[DFT (PBEsol)] FrMnBi (space group P4/nmm): calculated Eg = 0.30 eV
[PET-OMat-S+D3(BJ) (machine-learned potential)] ordered Cs₀.₅K₀.₅GeAs (space group P3m1, no. 156): formation enthalpy = -0.30 eV atom⁻¹
[PET-OMat-S (machine-learned potential)] Ti4RuAlC2 (space group P-6m2): atomic volume = 13.4 Å3/atom
[HSEsol] Al₅Cu₂NiIr₂ (space group Cm, no. 8): average DOS within approximately ±0.2 eV of the Fermi level = 0.318 states/eV per atom
[HSE06 hybrid DFT] Mn₂Zr₂CSn₂ (space group I4/mmm, no. 139) (remark: doubtful: it includes the strain energy of another functional's geometry): formation enthalpy = -0.36 eV atom⁻¹
[r2SCAN meta-GGA] Cd5OTe4 (space group I-4m2), at 2 GPa: calculated Eg = 0.97 eV
[PET-MAD-S 1.6 (machine-learned potential)] AlGaAu₂Y (space group P4/nmm, no. 129), -0.8% biaxial strain in the (001) plane: strain energy per atom = 0.848 meV per atom, avg. in-plane stress (+ = tension) = -0.871 GPa
[HSE06+D3] C₃H₁₂AlN (space group R3m, no. 160), at 2 GPa: cell parameter a = 8.779 angstrom, c-axis lattice parameter = 6.229 angstrom, density = 1.068 g/cc, mean nearest-neighbour (NN) spacing = 1.229 angstrom, shortest center-to-vertex distance in the N coordination polyhedron = 1.468 angstrom, longest center-to-vertex distance in the N coordination polyhedron = 1.468 angstrom